Calculated properties

fluorine interstitial near the heterointerface of an amorphous Al2O3 film on amorphous InGaZn4O7, located 0.3 Å inside the amorphous Al2O3 layer from interface 1, coordinated by 2 Al at charge +3 and by 1 Al + 1 Zn at charge -1 by HSE06 (remark: one site in one model; the glass itself may hold the carrier; includes a wider rearrangement of the stack; involves a charge at which the stack's own anions bond to each other; the defect moves or rebonds away from this site; not converged with the cell's size; its depth differs with its charge; this method missed its lab check) -> Et − Ev (+3/-1), a-InGaZn4O7 0.94 eV, thermodynamic transition level (+3/-1), energy below the conduction band minimum of amorphous InGaZn4O7 1.53 eV, Et − Ev (+3/-1), a-Al2O3 0.81 eV, thermodynamic transition level (+3/-1), energy below the conduction band minimum of amorphous Al2O3 4.63 eV